{"formula": "Ti2PdB2", "sg": "Cmmm, #65", "xc": "PBEsol", "remark": "without LO-TO splitting", "highest optical phonon frequency at Γ [cm^-1]": 843}
{"formula": "TlGaF4", "sg": "P4/mmm", "xc": "r2SCAN", "directional harmonic mean hole mass ⟨1/mh*⟩⁻¹ [m_0]": 1.290}
{"formula": "ZrNb5C6", "sg": "P4/mmm, #123", "xc": "HSE06", "remark": "doubtful: it includes the strain energy of another functional's geometry", "formation enthalpy [eV atom⁻¹]": -0.74}
{"formula": "MgSiO3", "sg": "Ibam, #72", "xc": "r2SCAN", "static εr": 4.4, "experiment": "MgSiO3 (phase not stated): static permittivity = 6 (ceramic, at 1 MHz)"}
{"formula": "Na2ZnGeS3Te", "sg": "Cm, #8", "xc": "PBEsol", "frequency of the lowest Γ-point optical mode (negative values denote imaginary frequencies) [cm^-1]": 56.82}
{"formula": "BaNi3Ga2", "sg": "P6/mmm, #191", "xc": "BEEF-vdW", "formation enthalpy [eV atom⁻¹]": -0.34}
{"formula": "BaLaZn2Sn2", "sg": "P-3m1", "xc": "PET-OMat-S (machine-learned potential)", "remark": "without LO-TO splitting", "highest optical phonon frequency at Γ [cm^-1]": 177}
{"formula": "MgZn2S3", "sg": "R3m, #160", "case": "fixed CdZn2S3 cell", "xc": "PBEsol", "calculated energy gap [eV]": 2.16}
{"formula": "ordered In0.5Al0.5P0.25As0.75", "sg": "P3m1, #156", "xc": "LDA", "formation enthalpy [eV atom⁻¹]": -0.32}
{"formula": "Nb4AlC2As", "sg": "P-6m2, #187", "xc": "BEEF-vdW", "calculated energy gap [eV]": 0.00}
{"formula": "ordered Hf0.2Zr0.8", "sg": "Immm, #71", "case": "+2% isotropic strain within the (010) plane", "xc": "r²SCAN+SOC", "average volume per atom [A^3/atom]": 23.5}
{"formula": "Zr2In", "sg": "I4/mmm, #139", "xc": "SG4", "DOS near EF (about ±0.2 eV) [states/eV per atom]": 0.975, "average Fermi velocity [10⁵ m/s]": 3.458}